Calculated properties

Formula & Space group & Case & Theory & Remark & Result \\
\hline
beta-gallium oxide & C2/m & defect pair of Be on the Ga site and an O monovacancy (Be_{Ga}–V_{O}), charge 0, spin 1/2, on the Ga site with 4 O at a mean 1.84 Å and the O site with 3 Ga at a mean 1.91 Å, about Cs symmetry, nucleus: Ga with 6 O at 1.93 to 2.12 Å, 3.08 Å from the atom with the most spin, mean of 2 alike & HSE06 & this charge is never the stable one & nuclear quadrupole coupling constant (NQCC) of gallium-69 11.7 MHz; η_Q 0.22; net unpaired spin inside the atomic Voronoi polyhedron 0.003 electrons; local s-channel spin population (PAW-sphere projection) 0.002 electrons; PAW-sphere p spin population of the atom 0.001 electrons \\
wurtzite GaN & P63mc & Co on Ga's site, charge +1, spin 5/2, about C3v symmetry, nucleus: Ga with 4 N at 1.94 to 1.99 Å, 3.2 Å from the atom with the most spin, mean of 3 alike & DD-PBE0 on HSE06 geometries & - & nuclear quadrupole coupling constant (NQCC) of gallium-69 16.8 MHz; net unpaired spin inside the atomic Voronoi polyhedron 0.011 electrons \\
HfZrO4 & Pc & Ga on Hf's site next to N on O's site, polar orthorhombic phase, Hf and Zr in alternate (001) planes, charge -1, spin 1/2, on the O site with 2 Hf and 1 Zr at a mean 2.11 Å, about C1 symmetry, nucleus: Ga with 1 N at 1.95 Å and 5 O at 2.00 to 2.15 Å, part of the defect, 1.95 Å from the atom with the most spin & DD-PBE0 on HSE06 geometries & this charge is never the stable one & nuclear quadrupole coupling constant (NQCC) of gallium-69 -27.1 MHz; net unpaired spin inside the atomic Voronoi polyhedron -0.005 electrons \\
2H-aluminum nitride & - & defect pair of Ga on the Al site and an Al monovacancy (Ga_{Al}–V_{Al}), charge 0, spin 3/2, about Cs symmetry, nucleus: Ga with 4 N at 1.92 to 1.95 Å, part of the defect, 3.75 Å from the atom with the most spin & PBEsol on HSE06 geometries & - & nuclear quadrupole coupling constant (NQCC) of gallium-69 -7.89 MHz; net unpaired spin inside the atomic Voronoi polyhedron 0.002 electrons \\
InGaZnO4 & P2/m & Tc on Ga's site, Ga and Zn ordered in rows, charge 0, spin 2, about Cs symmetry, nucleus: Ga with 5 O at 1.84 to 2.23 Å, 3.41 Å from the atom with the most spin, mean of 2 alike & HSE06 & - & nuclear quadrupole coupling constant (NQCC) of gallium-69 16.4 MHz; η_Q 0.43; net unpaired spin inside the atomic Voronoi polyhedron 0.012 electrons; local s-channel spin population (PAW-sphere projection) 0.006 electrons; PAW-sphere p spin population of the atom 0.006 electrons; atomic d spin population ρ_d (PAW sphere) 0.003 electrons \\